r2SCAN shifted to the HSE06 gap run on Cs2Al2O(PO4)2 [P-1] finished: RI at 589 nm (vibration direction 13° from a) = 1.56, refractive index at 589 nm for light polarized at 31° to b = 1.56, refractive index (589 nm, 45° from c) = 1.57